Relaxed structures from a DFT study of interstitial H near the interface of orthorhombic HfO2(100) on amorphous Al2O3

They can include metastable forms and reference structures, such as a clean host or a free molecule. Learned potentials proposed many of the starting structures, and made any amorphous part.

A periodic cell (Al54HHf50O181, charge +1), relaxed in r2SCAN:
286
Lattice="11.2608 0 0 0.0512 11.2991 0 0 0 24.4026" pbc="T T T"
O 7.088 3.951 0.04
O 6.181 1.583 0.096
O 3.613 8.157 0.105
O 7.454 8.709 0.134
O 4.498 10.735 0.092
O 1.393 3.412 0.165
O 4.67 4.468 0.235
O 8.584 6.114 0.155
O 10.048 10.066 0.364
O 8.954 2.183 0.497
O 11.088 6.467 0.532
O 1.821 10.96 0.536
Hf 6.412 11.043 0.929
Hf 4.128 6.37 1.048
Hf 1.902 1.667 1.125
Hf 8.828 4.248 1.131
Hf 11.058 8.345 1.207
Hf 1.067 5.069 1.412
Hf 9.842 0.628 1.542
Hf 5.52 3.024 1.456
Hf 7.515 7.199 1.497
Hf 3.249 9.696 1.455
O 3.766 1.795 1.825
O 8.153 10.895 1.973
O 10.597 4.023 2.074
O 1.543 8.541 2.064
O 5.902 6.144 2.225
O 9.428 7.901 2.401
O 0.433 1.142 2.486
O 2.808 5.617 2.517
O 5.096 10.166 2.458
O 7.3 3.398 2.554
O 6.053 1.195 2.686
O 3.862 7.954 2.714
O 1.632 3.375 2.767
O 8.342 5.645 2.775
O 10.567 10.213 2.825
O 0.404 6.336 3.137
O 7.096 8.498 3.127
O 2.662 10.865 3.144
O 9.374 1.742 3.231
O 4.884 3.908 3.24
Hf 4.34 0.629 3.701
Hf 8.792 9.621 3.678
Hf 11.11 2.88 3.76
Hf 6.581 5.1 3.839
Hf 2.12 7.389 3.766
Hf 7.527 1.825 4.064
Hf 3.065 4.059 4.101
Hf 9.85 6.334 4.057
Hf 5.315 8.61 4.074
Hf 0.816 10.847 4.083
O 3.16 1.989 4.628
O 0.947 8.801 4.646
O 7.689 11.049 4.625
O 9.953 4.297 4.665
O 5.427 6.558 4.7
O 0.147 1.278 5.115
O 2.407 5.803 5.121
O 9.18 8.071 5.071
O 4.672 10.352 5.106
O 6.904 3.526 5.192
O 5.769 1.29 5.35
O 1.294 3.529 5.383
O 8.053 5.802 5.356
O 3.539 8.079 5.355
O 10.316 10.323 5.391
O 8.782 2.012 5.841
O 11.062 6.534 5.824
O 6.572 8.806 5.821
O 2.067 11.032 5.846
O 4.303 4.258 5.864
Hf 1.938 1.773 6.376
Hf 8.7 4.065 6.384
Hf 4.208 6.326 6.381
Hf 10.961 8.589 6.362
Hf 6.481 10.849 6.36
Hf 9.934 0.598 6.693
Hf 5.473 2.847 6.738
Hf 0.96 5.114 6.702
Hf 7.733 7.381 6.691
Hf 3.25 9.642 6.715
O 3.757 1.685 7.305
O 10.526 3.941 7.288
O 6.047 6.205 7.261
O 1.521 8.524 7.289
O 8.278 10.743 7.292
O 0.456 1.096 7.715
O 2.732 5.621 7.703
O 9.501 7.908 7.742
O 7.252 3.385 7.795
O 5.043 10.146 7.78
O 6.128 1.121 8.006
O 1.608 3.347 8.024
O 8.42 5.63 7.958
O 3.89 7.894 7.969
O 10.616 10.135 7.985
O 9.367 1.716 8.487
O 4.896 3.933 8.507
O 0.388 6.23 8.458
O 7.159 8.443 8.464
O 2.693 10.738 8.498
Hf 4.373 0.554 9.009
Hf 11.046 2.844 8.992
Hf 6.599 5.121 8.988
Hf 2.117 7.337 8.974
Hf 8.826 9.661 9.035
Hf 3.08 3.984 9.332
Hf 9.839 6.361 9.318
Hf 0.824 10.738 9.257
Hf 7.569 1.823 9.407
Hf 5.365 8.519 9.37
O 5.325 6.459 9.821
O 0.934 8.743 9.905
O 7.686 11.093 9.949
O 3.205 1.946 9.958
O 9.999 4.317 9.969
O 2.424 5.698 10.226
O 0.178 1.174 10.27
O 6.883 3.549 10.433
O 9.252 8.08 10.391
O 8.013 5.836 10.511
O 4.714 10.28 10.471
O 3.503 8.009 10.627
O 10.264 10.376 10.59
O 5.717 1.295 10.667
O 1.272 3.459 10.672
O 6.707 8.826 11.012
O 8.829 2.02 11.159
O 11.05 6.577 11.181
O 2.096 10.888 11.172
O 4.251 4.161 11.271
Hf 1.803 1.564 11.422
Hf 8.622 4.155 11.63
Hf 4.082 6.235 11.601
Hf 11.009 8.712 11.62
Hf 6.486 10.794 11.669
Hf 0.801 5.039 11.868
Hf 7.844 7.375 11.934
Hf 9.956 0.597 12.148
Hf 5.478 2.763 12.102
Hf 3.383 9.492 12.053
O 5.882 6.735 12.333
O 10.413 4.075 12.639
O 2.35 5.922 12.701
O 8.384 10.629 12.661
O 1.509 8.532 12.752
O 0.412 1.617 12.897
O 3.365 1.71 12.896
O 7.145 3.405 12.975
O 8.33 5.687 13.078
O 9.639 8.06 13.09
O 5.173 9.825 13.146
O 11.059 10.315 13.072
O 6.103 0.957 13.153
H 3.344 0.815 13.351
O 3.815 7.703 13.39
O 1.378 3.858 13.846
O 7.346 8.218 13.794
O 2.872 10.512 13.843
O 9.419 1.909 13.903
Al 10.945 2.937 13.929
Al 5.615 7.702 13.885
Al 2.11 7.148 14.016
Al 8.636 9.469 14.045
O 4.403 3.752 14.061
Al 2.871 2.918 14.198
Al 1.198 9.917 14.152
Al 7.94 2.709 14.365
O 0.325 6.35 14.428
Al 7.689 5.696 14.729
Al 10.147 7.334 14.703
Al 6.378 0.353 14.787
O 5.929 6.021 14.779
Al 4.214 9.916 14.965
Al 4.473 5.111 15.167
O 1.609 8.424 15.239
O 7.744 10.519 15.217
O 2.764 5.781 15.304
O 8.117 4.114 15.418
Al 0.977 4.95 15.378
O 10.005 9.027 15.354
O 6.964 1.826 15.47
O 5.245 8.481 15.453
O 2.31 2.124 15.552
O 10.801 3.826 15.568
O 0.762 10.966 15.59
O 4.986 0.015 15.745
O 8.897 6.59 15.706
Al 1.617 0.918 16.51
O 3.225 9.938 16.473
Al 10.967 9.944 16.548
Al 9.382 3.942 16.675
O 4.423 4.838 16.919
Al 2.218 8.631 16.913
Al 8.163 10.265 16.918
Al 6.079 8.11 16.977
Al 7.298 1.987 17.167
O 1.167 5.238 17.192
O 9.044 2.298 17.298
O 7.815 8.594 17.287
O 6.621 6.425 17.4
O 9.759 10.846 17.409
Al 2.924 5.653 17.455
Al 4.325 10.991 17.453
Al 8.531 6.867 17.636
O 7.233 0.292 17.704
O 3.115 7.377 17.717
O 2.778 0.67 17.835
O 0.431 1.379 17.751
O 0.733 9.172 17.771
O 6.413 3.202 17.909
Al 5.907 4.839 17.896
O 5.321 9.41 17.876
O 8.992 5.071 17.972
O 10.293 7.173 18.213
Al 10.033 1.148 18.281
Al 0.216 5.87 18.562
O 5.025 0.279 19.005
Al 1.629 1.126 19.154
O 3.11 5.364 19.272
Al 0.045 8.35 19.268
Al 6.874 0.129 19.425
O 1.226 7.021 19.442
Al 4.991 9.251 19.573
O 1.675 2.883 19.707
O 5.816 4.948 19.657
O 7.955 6.805 19.697
Al 3.061 7.256 19.73
O 10.171 2.174 19.781
O 10.825 4.785 19.782
O 4.983 7.504 19.832
O 3.209 9.213 19.805
O 8.799 0.231 19.891
Al 9.012 5.154 19.948
O 0.523 11.17 19.944
O 9.78 8.899 20.115
Al 3.056 3.902 20.216
O 6.799 1.632 20.346
O 4.437 2.839 20.29
O 8.076 3.728 20.301
Al 6.277 6.465 20.32
O 6.443 9.993 20.325
Al 4.415 1.093 20.43
Al 0.103 3.251 20.409
Al 6.244 3.384 20.442
O 2.732 0.592 20.506
Al 8.578 2.019 20.616
Al 10.221 10.575 20.64
Al 2.048 10.238 20.727
O 0.815 8.94 20.954
Al 8.867 7.697 21.126
O 9.27 5.997 21.567
O 3.025 7.177 21.774
O 4.992 0.316 21.942
O 2.534 4.304 21.916
O 7.712 8.703 22.04
O 0.236 2.783 22.111
O 6.379 6.253 22.058
Al 6.318 10.277 22.077
O 6.185 3.51 22.26
O 8.709 2.072 22.385
O 0.468 6.34 22.427
Al 0.283 8.097 22.389
O 2.766 10.095 22.405
O 10.25 10.576 22.388
O 5.272 8.889 22.524
Al 2.133 5.904 22.625
Al 3.574 8.547 22.784
Al 1.811 2.997 22.902
O 9.835 7.991 22.893
Al 3.648 0.161 23.101
Al 6.549 7.771 23.099
Al 10.019 6.005 23.284
O 2.744 1.62 23.404
Al 7.246 2.48 23.36
Al 10.158 2.481 23.4
Al 6.019 4.968 23.381
Al 8.818 9.579 23.388
O 7.416 10.869 23.366
O 10.004 4.231 23.773
O 0.827 8.923 23.812
Al 0.274 10.669 23.787
O 11.13 1.122 24.215
O 5.888 6.67 24.317
O 2.419 5.835 24.354

A periodic cell (Al54HHf50O181, net moment 1 μB), relaxed in r2SCAN:
286
Lattice="11.2608 0 0 0.0512 11.2991 0 0 0 24.4026" pbc="T T T"
O 7.093 3.963 0.036
O 6.184 1.593 0.086
O 1.385 3.422 0.14
O 3.615 8.165 0.11
O 7.467 8.707 0.134
O 4.502 10.741 0.095
O 4.67 4.476 0.227
O 8.591 6.119 0.152
O 10.06 10.066 0.364
O 8.944 2.187 0.475
O 11.091 6.473 0.521
O 1.83 10.975 0.531
Hf 6.415 11.062 0.937
Hf 4.133 6.381 1.05
Hf 1.904 1.686 1.119
Hf 8.831 4.257 1.131
Hf 11.065 8.346 1.213
Hf 1.072 5.08 1.407
Hf 9.849 0.636 1.542
Hf 5.526 3.036 1.452
Hf 7.523 7.208 1.505
Hf 3.256 9.708 1.463
O 3.769 1.807 1.808
O 8.161 10.909 1.963
O 10.605 4.025 2.058
O 1.551 8.555 2.06
O 5.909 6.15 2.219
O 9.434 7.912 2.402
O 0.444 1.154 2.485
O 7.309 3.408 2.542
O 2.811 5.631 2.51
O 5.103 10.18 2.459
O 6.055 1.208 2.673
O 1.641 3.388 2.747
O 3.869 7.967 2.712
O 8.35 5.655 2.774
O 10.57 10.232 2.819
O 0.406 6.354 3.122
O 7.101 8.51 3.123
O 2.668 10.875 3.144
O 9.384 1.757 3.217
O 4.888 3.921 3.226
Hf 4.347 0.644 3.705
Hf 8.801 9.635 3.687
Hf 11.121 2.894 3.759
Hf 6.587 5.115 3.843
Hf 2.124 7.409 3.772
Hf 7.538 1.836 4.061
Hf 3.071 4.077 4.097
Hf 9.857 6.351 4.069
Hf 5.321 8.627 4.08
Hf 0.82 10.865 4.09
O 3.16 2.006 4.611
O 0.944 8.82 4.634
O 7.688 11.062 4.609
O 9.962 4.31 4.653
O 5.435 6.576 4.69
O 0.151 1.299 5.121
O 2.41 5.821 5.111
O 9.182 8.089 5.072
O 4.675 10.371 5.104
O 6.911 3.536 5.171
O 5.776 1.304 5.329
O 3.548 8.096 5.347
O 1.297 3.55 5.361
O 8.063 5.814 5.359
O 10.314 10.346 5.376
O 8.789 2.02 5.825
O 4.309 4.278 5.841
O 11.066 6.554 5.817
O 6.581 8.824 5.812
O 2.057 11.048 5.848
Hf 1.944 1.797 6.379
Hf 8.71 4.069 6.389
Hf 4.211 6.349 6.383
Hf 10.965 8.624 6.373
Hf 6.485 10.87 6.363
Hf 9.948 0.613 6.711
Hf 5.48 2.863 6.723
Hf 0.964 5.133 6.704
Hf 7.728 7.4 6.698
Hf 3.25 9.663 6.73
O 6.05 6.232 7.246
O 3.769 1.681 7.268
O 10.53 3.965 7.294
O 1.533 8.507 7.255
O 8.287 10.761 7.279
O 0.465 1.14 7.742
O 2.736 5.648 7.692
O 9.509 7.926 7.737
O 7.25 3.401 7.755
O 5.066 10.151 7.772
O 6.131 1.136 7.986
O 1.638 3.372 7.978
O 8.414 5.641 7.964
O 3.895 7.914 7.965
O 10.645 10.179 7.969
O 9.362 1.748 8.473
O 4.91 3.972 8.46
O 0.383 6.242 8.452
O 7.164 8.457 8.466
O 2.715 10.712 8.496
Hf 4.372 0.562 9.002
Hf 11.085 2.835 8.997
Hf 6.598 5.134 8.992
Hf 2.103 7.383 8.963
Hf 8.864 9.679 9.023
Hf 3.105 4.012 9.309
Hf 9.826 6.37 9.313
Hf 7.569 1.831 9.403
Hf 5.369 8.538 9.374
Hf 0.846 10.841 9.354
O 5.333 6.493 9.818
O 3.323 2.025 9.913
O 0.929 8.757 9.902
O 7.685 11.08 9.935
O 10.055 4.335 10.011
O 2.404 5.728 10.215
O 11.219 1.23 10.405
O 6.939 3.573 10.357
O 9.216 8.085 10.383
O 8.028 5.827 10.534
O 4.696 10.3 10.498
O 5.757 1.296 10.647
O 1.302 3.443 10.576
O 3.484 8.025 10.621
O 10.246 10.365 10.577
O 6.677 8.82 11.034
O 11.033 6.615 11.13
O 8.755 2.021 11.191
O 4.322 4.252 11.212
O 2.027 10.819 11.243
Hf 1.84 1.553 11.351
Hf 8.604 4.113 11.649
Hf 4.05 6.25 11.601
Hf 10.979 8.717 11.592
Hf 0.765 5.053 11.701
Hf 6.511 10.798 11.656
Hf 7.812 7.357 11.936
Hf 10.004 0.643 12.124
Hf 5.336 2.713 12.079
Hf 3.355 9.493 12.055
O 5.863 6.737 12.335
O 3.419 1.955 12.615
O 10.504 4.105 12.647
O 2.28 5.764 12.735
O 8.365 10.602 12.654
O 1.447 8.449 12.776
O 0.42 1.632 12.916
O 7.05 3.394 12.943
O 6.072 0.906 13.148
O 8.321 5.654 13.102
O 9.609 8.02 13.078
O 11.012 10.281 13.066
O 5.148 9.744 13.214
O 3.758 7.621 13.347
O 7.325 8.175 13.843
O 9.382 1.994 13.884
Al 5.557 7.729 13.867
O 2.808 10.408 13.886
Al 10.948 2.948 13.968
Al 2.075 7.069 14.023
Al 8.628 9.443 14.024
Al 2.93 2.754 14.104
Al 1.128 9.792 14.126
O 4.397 3.678 14.206
Al 7.852 2.717 14.337
O 1.428 3.644 14.279
H 2.697 0.587 14.488
O 0.303 6.334 14.495
Al 7.605 5.702 14.72
Al 10.079 7.254 14.682
Al 6.379 0.302 14.759
O 5.857 6.038 14.782
Al 4.183 9.899 14.962
O 2.586 1.351 15.129
Al 4.428 5.098 15.195
O 7.753 10.491 15.222
O 1.659 8.374 15.261
O 7.964 4.11 15.431
O 2.752 5.811 15.362
O 9.965 8.944 15.358
O 6.954 1.769 15.466
Al 0.933 4.939 15.454
O 5.11 8.435 15.483
O 10.679 3.91 15.6
O 0.684 10.838 15.562
O 8.843 6.537 15.731
O 5.074 11.232 15.769
Al 1.798 0.517 16.506
Al 10.902 9.857 16.547
O 3.074 10.119 16.523
Al 9.263 4.005 16.649
Al 2.209 8.643 16.919
Al 8.136 10.26 16.926
O 4.402 4.824 16.955
Al 6.026 8.092 16.973
Al 7.294 1.966 17.156
O 9.044 2.31 17.231
O 1.175 5.206 17.247
O 7.768 8.593 17.298
O 6.576 6.428 17.412
O 9.748 10.845 17.411
Al 2.923 5.685 17.454
Al 4.396 11.025 17.477
O 0.569 1.272 17.62
O 7.234 0.282 17.743
Al 8.487 6.864 17.653
O 3.11 7.41 17.738
O 2.942 0.857 17.831
O 0.709 9.154 17.778
O 6.411 3.179 17.91
Al 5.905 4.82 17.898
O 5.255 9.398 17.856
O 8.893 5.07 18.001
Al 10.145 1.203 18.09
O 10.275 7.144 18.227
Al 0.212 5.856 18.59
O 5.048 0.206 19.067
Al 1.698 1.159 19.117
O 3.118 5.388 19.284
Al 0.037 8.336 19.283
Al 6.918 0.094 19.482
O 1.214 7.012 19.465
Al 4.972 9.285 19.574
O 10.172 2.101 19.67
O 1.661 2.9 19.671
O 5.841 4.949 19.66
O 7.936 6.827 19.702
Al 3.057 7.271 19.747
O 10.79 4.747 19.768
O 4.967 7.527 19.835
O 3.189 9.228 19.803
Al 8.983 5.15 19.948
O 0.553 11.193 19.922
O 8.729 0.171 20.054
O 9.783 8.902 20.112
Al 3.049 3.914 20.206
O 6.771 1.632 20.343
O 4.434 2.852 20.287
O 8.098 3.692 20.3
Al 6.26 6.484 20.318
O 6.449 9.944 20.337
Al 4.453 1.105 20.448
Al 0.07 3.203 20.367
Al 6.256 3.385 20.449
O 2.758 0.61 20.492
Al 8.579 1.97 20.596
Al 10.241 10.583 20.642
Al 2.044 10.264 20.726
O 0.812 8.958 20.95
Al 8.862 7.705 21.124
O 9.264 6.002 21.557
O 3.02 7.189 21.777
O 2.516 4.306 21.902
O 5.006 0.31 21.954
O 0.22 2.756 22.073
O 6.371 6.259 22.055
O 7.718 8.705 22.054
Al 6.333 10.263 22.087
O 6.198 3.513 22.261
O 8.72 2.071 22.368
O 0.466 6.35 22.415
Al 0.287 8.111 22.39
O 2.769 10.108 22.4
O 10.297 10.576 22.391
O 5.274 8.889 22.539
Al 2.128 5.907 22.622
Al 3.573 8.557 22.791
Al 1.793 2.992 22.88
O 9.84 7.996 22.887
Al 3.655 0.168 23.107
Al 6.553 7.771 23.106
Al 10.021 6.01 23.279
O 2.742 1.627 23.384
Al 7.269 2.486 23.367
Al 10.154 2.482 23.393
Al 6.019 4.973 23.381
Al 8.827 9.581 23.397
O 7.429 10.871 23.372
O 10.006 4.233 23.756
O 0.841 8.922 23.816
Al 0.291 10.673 23.794
O 11.133 1.133 24.216
O 2.424 5.843 24.347
O 5.892 6.672 24.317

A periodic cell (Al54HHf50O181, net moment 1 μB), relaxed in r2SCAN:
286
Lattice="11.2608 0 0 0.0512 11.2991 0 0 0 24.4026" pbc="T T T"
O 7.095 3.953 0.041
O 6.184 1.584 0.089
O 1.386 3.411 0.142
O 3.619 8.153 0.114
O 7.474 8.691 0.134
O 4.505 10.729 0.097
O 4.671 4.464 0.229
O 8.593 6.108 0.155
O 10.063 10.054 0.367
O 8.941 2.176 0.475
O 11.093 6.461 0.521
O 1.831 10.963 0.534
Hf 6.414 11.056 0.944
Hf 1.905 1.676 1.122
Hf 8.833 4.247 1.134
Hf 4.136 6.369 1.054
Hf 11.067 8.333 1.217
Hf 1.074 5.068 1.409
Hf 9.85 0.626 1.545
Hf 5.527 3.026 1.456
Hf 7.526 7.197 1.508
Hf 3.258 9.697 1.466
O 3.77 1.796 1.812
O 8.162 10.898 1.965
O 10.607 4.013 2.059
O 1.552 8.545 2.063
O 5.911 6.14 2.221
O 9.436 7.902 2.405
O 0.445 1.144 2.488
O 7.31 3.398 2.545
O 2.812 5.621 2.514
O 5.103 10.171 2.462
O 6.056 1.199 2.676
O 1.642 3.378 2.749
O 3.87 7.957 2.716
O 8.351 5.644 2.777
O 10.57 10.223 2.823
O 0.406 6.345 3.122
O 7.102 8.501 3.124
O 2.669 10.865 3.146
O 9.384 1.748 3.218
O 4.888 3.912 3.229
Hf 4.347 0.634 3.709
Hf 8.802 9.625 3.69
Hf 11.122 2.884 3.762
Hf 6.588 5.105 3.847
Hf 2.125 7.399 3.775
Hf 7.539 1.827 4.065
Hf 3.071 4.067 4.101
Hf 9.858 6.341 4.073
Hf 5.322 8.617 4.084
Hf 0.82 10.856 4.093
O 3.16 1.997 4.615
O 0.944 8.811 4.636
O 7.688 11.053 4.612
O 9.963 4.3 4.656
O 5.436 6.566 4.692
O 0.151 1.29 5.124
O 2.409 5.812 5.114
O 9.182 8.08 5.075
O 4.675 10.362 5.107
O 6.911 3.527 5.174
O 5.776 1.295 5.332
O 3.548 8.087 5.35
O 1.297 3.541 5.365
O 8.064 5.804 5.361
O 10.314 10.337 5.38
O 8.789 2.011 5.828
O 4.31 4.269 5.844
O 11.066 6.545 5.819
O 6.581 8.815 5.814
O 2.057 11.039 5.85
Hf 1.943 1.788 6.383
Hf 8.71 4.06 6.393
Hf 4.21 6.34 6.386
Hf 10.965 8.615 6.377
Hf 6.484 10.861 6.367
Hf 9.947 0.603 6.715
Hf 5.48 2.854 6.726
Hf 0.964 5.124 6.708
Hf 7.728 7.391 6.701
Hf 3.25 9.654 6.733
O 6.05 6.223 7.247
O 3.768 1.674 7.273
O 10.531 3.955 7.297
O 1.533 8.498 7.257
O 8.286 10.752 7.283
O 0.464 1.131 7.745
O 2.736 5.639 7.695
O 9.508 7.918 7.74
O 7.25 3.392 7.757
O 5.066 10.143 7.775
O 6.13 1.127 7.989
O 1.637 3.362 7.983
O 8.414 5.633 7.966
O 3.896 7.906 7.967
O 10.642 10.17 7.972
O 9.362 1.74 8.477
O 4.908 3.963 8.462
O 0.382 6.234 8.454
O 7.162 8.447 8.468
O 2.714 10.704 8.498
Hf 4.372 0.554 9.006
Hf 11.086 2.824 9.002
Hf 6.597 5.127 8.993
Hf 2.103 7.375 8.966
Hf 8.862 9.671 9.027
Hf 3.105 4.001 9.314
Hf 9.825 6.363 9.314
Hf 7.568 1.824 9.406
Hf 5.368 8.529 9.379
Hf 0.844 10.833 9.356
O 5.333 6.484 9.821
O 3.321 2.013 9.922
O 0.924 8.748 9.899
O 7.686 11.074 9.939
O 10.058 4.328 10.013
O 2.399 5.718 10.218
O 11.217 1.221 10.413
O 6.937 3.567 10.358
O 9.215 8.078 10.386
O 8.027 5.82 10.533
O 4.697 10.293 10.501
O 1.303 3.429 10.583
O 3.483 8.013 10.623
O 10.242 10.357 10.582
O 5.757 1.29 10.651
O 6.684 8.817 11.035
O 11.027 6.609 11.13
O 8.754 2.016 11.193
O 4.318 4.247 11.206
O 2.022 10.807 11.236
Hf 1.839 1.537 11.365
Hf 8.601 4.107 11.648
Hf 4.046 6.245 11.607
Hf 10.981 8.71 11.596
Hf 0.761 5.046 11.694
Hf 6.508 10.793 11.659
Hf 7.814 7.349 11.937
Hf 10.001 0.634 12.126
Hf 5.33 2.714 12.08
Hf 3.353 9.49 12.062
O 5.861 6.741 12.335
O 3.415 1.945 12.625
O 10.502 4.098 12.646
O 2.272 5.751 12.739
O 8.361 10.602 12.668
O 1.444 8.436 12.767
O 0.416 1.621 12.929
O 7.046 3.386 12.941
O 8.316 5.647 13.1
O 9.614 8.019 13.087
O 11.017 10.279 13.067
O 6.058 0.902 13.155
O 5.171 9.732 13.216
O 3.756 7.609 13.358
O 7.334 8.159 13.849
O 9.371 1.993 13.889
Al 5.558 7.744 13.864
O 2.823 10.373 13.862
Al 10.933 2.944 13.967
Al 2.061 7.07 14.02
Al 8.623 9.437 14.029
Al 2.932 2.762 14.095
Al 1.152 9.821 14.112
O 4.4 3.704 14.16
Al 7.845 2.723 14.341
O 1.415 3.609 14.292
O 0.302 6.324 14.498
Al 7.605 5.72 14.719
Al 10.093 7.268 14.695
Al 6.379 0.297 14.758
O 5.856 6.056 14.79
Al 4.166 9.908 14.943
Al 4.428 5.106 15.181
O 7.726 10.472 15.234
O 1.62 8.38 15.259
O 2.825 1.565 15.4
O 7.95 4.12 15.431
O 2.745 5.804 15.361
O 9.962 8.967 15.365
H 3.726 1.169 15.503
O 6.952 1.763 15.468
Al 0.93 4.926 15.454
O 5.134 8.47 15.482
O 0.712 10.889 15.547
O 10.668 3.91 15.597
O 8.853 6.541 15.735
O 4.968 0.003 15.764
Al 1.808 0.55 16.508
Al 10.929 9.885 16.528
O 3.096 10.085 16.503
Al 9.253 4.012 16.644
O 4.408 4.82 16.942
Al 2.205 8.629 16.907
Al 8.158 10.252 16.93
Al 6.04 8.087 16.966
Al 7.295 1.955 17.16
O 9.041 2.317 17.227
O 1.175 5.194 17.247
O 7.779 8.589 17.308
Al 2.924 5.672 17.447
O 6.582 6.424 17.413
O 9.766 10.864 17.397
Al 4.382 10.96 17.522
O 0.579 1.304 17.618
O 7.243 0.27 17.745
Al 8.494 6.862 17.659
O 3.109 7.4 17.731
O 0.713 9.162 17.77
O 2.914 0.741 17.893
O 6.405 3.168 17.902
Al 5.907 4.813 17.892
O 5.266 9.378 17.873
O 8.893 5.068 18.004
Al 10.155 1.222 18.076
O 10.282 7.138 18.227
Al 0.217 5.849 18.59
O 5.06 0.205 19.071
Al 1.684 1.134 19.145
O 3.118 5.373 19.279
Al 0.042 8.335 19.276
Al 6.921 0.085 19.485
O 1.219 7.008 19.459
Al 4.987 9.251 19.596
O 10.176 2.09 19.669
O 1.664 2.883 19.679
O 5.847 4.934 19.656
O 7.941 6.819 19.705
Al 3.058 7.254 19.746
O 10.795 4.739 19.767
O 4.97 7.499 19.84
O 3.203 9.217 19.808
Al 8.988 5.141 19.949
O 0.554 11.178 19.924
O 8.727 0.158 20.065
O 9.789 8.893 20.111
Al 3.051 3.901 20.208
O 6.776 1.624 20.344
O 4.436 2.839 20.29
O 8.104 3.682 20.3
Al 6.269 6.464 20.321
O 6.454 9.934 20.343
Al 0.072 3.195 20.369
O 2.755 0.602 20.526
Al 4.452 1.093 20.456
Al 6.26 3.373 20.453
Al 8.582 1.959 20.599
Al 10.24 10.575 20.645
Al 2.053 10.247 20.736
O 0.82 8.944 20.951
Al 8.87 7.696 21.127
O 9.269 5.991 21.558
O 3.024 7.175 21.779
O 2.519 4.293 21.904
O 5.013 0.297 21.959
O 0.222 2.745 22.074
O 6.38 6.244 22.057
O 7.723 8.695 22.055
Al 6.339 10.253 22.094
O 6.203 3.502 22.264
O 8.724 2.061 22.369
O 0.47 6.338 22.416
Al 0.292 8.099 22.391
O 2.776 10.089 22.408
O 10.302 10.564 22.394
O 5.28 8.873 22.537
Al 2.132 5.894 22.625
Al 3.58 8.54 22.796
Al 1.796 2.979 22.883
O 9.844 7.984 22.885
Al 3.657 0.155 23.108
Al 6.561 7.758 23.108
Al 10.024 5.998 23.281
O 2.745 1.615 23.39
Al 7.276 2.474 23.374
Al 10.157 2.471 23.395
Al 6.021 4.961 23.385
Al 8.83 9.569 23.401
O 7.433 10.859 23.379
O 10.008 4.222 23.759
O 0.843 8.91 23.819
Al 0.293 10.661 23.799
O 11.133 1.122 24.22
O 5.893 6.66 24.317
O 2.426 5.832 24.35
